{"formula": "ordered NbS1.5Te0.5", "sg": "P3m1, no. 156", "xc": "rev-vdW-DF2", "ΔHf [eV per atom]": -1.00}
{"formula": "HfTiN2", "sg": "C2/m", "xc": "LDA", "cell volume per atom [Å³/atom]": 10.2}
{"formula": "MgZnSnSiO6", "sg": "R3, no. 146", "case": "superlattice with a 1 + 1 repeat", "xc": "rigid-ion Morse (force field)", "Voigt–Reuss–Hill shear modulus [GPa]": 95.48, "Hill Young's modulus EH [GPa]": 249.2, "elastic stiffness c11 [GPa]": 364.3, "elastic stiffness c12 [GPa]": 143.4, "elastic stiffness c13 [GPa]": 134.4, "elastic stiffness c33 [GPa]": 361.1}
{"formula": "ordered Al0.5Ga0.5Sb", "sg": "P3m1, no. 156", "xc": "WC", "remark": "doubtful: it includes the strain energy of another functional's geometry", "ΔHf [eV per atom]": -0.11}
{"formula": "MnPtTeSe", "sg": "Pma2, no. 28", "case": "superlattice with a 2 + 2 repeat", "xc": "r²SCAN", "calculated bandgap energy [eV]": 0.00}
{"formula": "C15 HfZn2", "sg": "Fd-3m, no. 227", "xc": "PBE", "remark": "doubtful: it includes the strain energy of another functional's geometry", "ΔHf [eV per atom]": -0.19}
{"formula": "Co2Sb2PS", "sg": "Pm, no. 6", "xc": "PET-OMat-S (machine-learned potential)", "ΔHf [eV per atom]": -0.31}
{"formula": "LiAg3", "sg": "P63/mmc", "xc": "PBEsol", "calculated bandgap energy [eV]": 0.00}
{"formula": "YTiC4", "sg": "Pmmm, no. 47", "xc": "PBEsol", "cell volume per atom [Å³/atom]": 9.3}
{"formula": "MoTe2", "case": "sheet, two layers, turned 180°, Te over a hollow", "xc": "HSE06@PBE", "electron affinity [eV]": 3.47}
{"formula": "In2Te3 (diindium tritelluride)", "case": "two-dimensional (2D) nanosheet", "xc": "PBEsol+D3", "work function Φ [eV]": 5.34}
{"formula": "SnBiSbS4", "case": "two-dimensional (2D) nanosheet, 2L, parallel, top-layer S over bottom-layer Sb", "xc": "PBE0@PBE", "calculated bandgap energy [eV]": 1.51}
{"formula": "AgAuYTlO4", "sg": "P3m1, no. 156", "case": "superlattice with a 1 + 1 repeat", "xc": "SevenNet-0 (machine-learned potential)", "bulk modulus B0 [GPa]": 93}
{"formula": "ordered AlSe0.5S0.5", "case": "two-dimensional (2D) nanosheet, 2L, parallel, top-layer Se over bottom-layer Al", "xc": "r2SCAN+D3(BJ)", "IP [eV]": 5.99}
{"formula": "Sr2SeSO6", "sg": "P-1, no. 2", "case": "superlattice with a 2 + 2 repeat", "xc": "PBEsol", "average distance between Se and its 3 nearest neighbours [Å]": 1.713}
{"formula": "PtS2 (platinum(IV) sulfide)", "case": "two-dimensional (2D) nanosheet, 180°-twisted bilayer with S directly above non-interfacial S", "xc": "HSE06@PBE", "remark": "doubtful", "electron affinity [eV]": 4.47}